First-principles data

## orthorhombic CNNb2 (Imma, #74), neutral N antisite on the C site (NC) (site 2 of 2), relative to the pure elements, supercell of 32 atoms
PET-OMAD-S (machine-learned potential) results
formation energy: -1.34 eV